Simulation summary

HSE06 hybrid DFT gives In_{Y} in Y₂ScN₃ in P3̄m1 (1 in 18) a lattice constant a of 3.357 Å, a lattice constant c of 8.225 Å, a mean distance from the doped site to its 6 nearest neighbours of 2.413 Å and a change in volume per atom of -0.537 %.